Computed values

According to DFT-PBEsol, As at the C position (site 3 of 6) in C2SiTa in No. 156 (1 in every 18 substituted) has a substitution energy of 1.25 eV. At the DFT-PBE level, Sb at the Sn position (site 3 of 3) in Ge2N8SiSn3 in No. 6 (1 in every 9 substituted) shows a substitution energy of 1.58 eV. According to r²SCAN+rVV10, Pb substituting for In in InGa3S4 in P3m1 (1 in 4) has a substitution energy of 1.98 eV. At the PET-OMat-S (machine-learned potential) level, Ni at the Fe position in full-Heusler Co2FeSi (1 in every 8 substituted) shows a substitution energy of 0.06 eV. At the DFT (LDA) level, Pb at the Ta position (site 2 of 2) in ordered Ta0.6Nb0.4 in No. 12 (1 in every 15 substituted) shows a substitution energy of 0.41 eV. According to DFT-PBEsol, P substituting for Si (next to 2 C) in CSi3 in P-4m2 (1 in 24) has a substitution energy of 0.59 eV. At the PET-OMat-S (machine-learned potential) level, Br at the Se position (next to 3 W) in S2Se2TaW in No. 156 (1 in every 8 substituted) (remark: doubtful: it includes the strain energy of another functional's geometry) shows a substitution energy of 1.07 eV. According to DFT-r2SCAN, Cl at the S position in ordered MgS0.5Se0.5 in No. 119 (1 in every 8 substituted) (remark: doubtful: it includes the strain energy of another functional's geometry) has a substitution energy of 1.95 eV. At the optB88-vdW level, Cl at the F position in fluorite calcium fluoride (1 in every 16 substituted) (remark: doubtful: it includes the strain energy of another functional's geometry) shows a substitution energy of 3.61 eV. According to MACE-MPA-0 (machine-learned potential), S at the Br position in ordered KBr0.75Cl0.25 in No. 229 (1 in every 12 substituted) has a substitution energy of 2.62 eV. At the DFT (LDA) level, As at the N position in Ga3NP2 in No. 156 (1 in every 4 substituted) shows a substitution energy of -0.49 eV. At the PET-OMat-S (machine-learned potential) level, Ge at the Bi position in half-Heusler BiCuMg (1 in every 8 substituted) shows a substitution energy of -0.04 eV. According to DFT-PBEsol, Bi at the Ge position in CGeSi2 in No. 156 (1 in every 9 substituted) has a substitution energy of 2.42 eV. At the DFT-r2SCAN level, Mg at the Hg position in CdHg2Te3 in No. 5 (1 in every 8 substituted) shows a substitution energy of -1.39 eV. According to PET-OMat-S (machine-learned potential), Hg substituting for Al (site 1 of 2) in ScInAl2S6 in R3 (1 in 8) has a substitution energy of 3.09 eV. At the DFT-PBE level, Si substituting for Al (site 1 of 2) in GaAl4P5 in Cm (1 in 12) shows a substitution energy of 1.80 eV. According to MACE-MPA-0 (machine-learned potential), Sn at the Ga position in Ga2LiPt in No. 225 (1 in every 16 substituted) has a substitution energy of 0.70 eV. At the DFT-PBEsol level, Zn at the Ga position (site 3 of 3) in ordered Ga0.5Al0.5As in No. 156 (1 in every 9 substituted) shows a substitution energy of 0.79 eV. At the DFT-r2SCAN level, Se substituting for N (site 1 of 3) in Zr4CN3 in P2/m (1 in 12) shows a substitution energy of 3.56 eV. At the MACE-MPA-0 (machine-learned potential) level, Bi at the Te position (next to 3 Ti) in MoTe4Ti in No. 187 (1 in every 16 substituted) (remark: doubtful: it includes the strain energy of another functional's geometry) shows a substitution energy of 0.94 eV. According to LAK, Ga at the Ge position in cadmium metagermanate in No. 167 (1 in every 8 substituted) (remark: doubtful: it includes the strain energy of another functional's geometry) has a substitution energy of 0.85 eV. At the PET-OMat-S (machine-learned potential) level, Si at the As position in lithium hexafluoroarsenate in No. 148 (1 in every 4 substituted) shows a substitution energy of -2.58 eV. At the DFT (LDA) level, Sb substituting for Mg in MgCdTe2 in P3m1 (1 in 9) (remark: doubtful: it includes the strain energy of another functional's geometry) shows a substitution energy of 3.53 eV. At the DFT-PBEsol level, Al at the Si position in ordered Si0.375Ge0.625 in No. 215 (1 in every 12 substituted) shows a substitution energy of 0.26 eV. At the PBE+D3 level, S at the Br position in potassium bromide in No. 166 (1-in-16 doping, with -2.4% equibiaxial strain parallel to (111)) (remark: doubtful: it includes the strain energy of another functional's geometry) shows a substitution energy of 3.33 eV. According to DFT-PBEsol, Ni at the Pt position in AsCuPtS2 in No. 36 (1 in every 6 substituted) has a substitution energy of 0.58 eV. At the r²SCAN+rVV10 level, Ge at the P position in AsO4P in No. 62 (1 in every 8 substituted) (remark: doubtful: it includes the strain energy of another functional's geometry) shows a substitution energy of 4.62 eV. According to PET-OMat-S (machine-learned potential), Al at the In position (site 2 of 3) in In3N4Tl in No. 156 (1 in every 12 substituted) has a substitution energy of -2.36 eV. At the DFT-r2SCAN level, Sb at the Te position (site 3 of 5) in BeCd2Mg2Te5 in No. 8 (1 in every 15 substituted) shows a substitution energy of 2.33 eV. According to PW91, As substituting for S in Sn5S2Se3 in C2/m (1 in 6) has a substitution energy of 1.00 eV. According to PBE+D3(BJ), P at the S position in MoS2Se2W in No. 187 (1 in every 8 substituted) has a substitution energy of 1.61 eV. At the rev-vdW-DF2 level, Sb at the Se position (next to 3 Mo) in MoS2Se2Ta in No. 156 (1 in every 8 substituted) shows a substitution energy of 1.96 eV.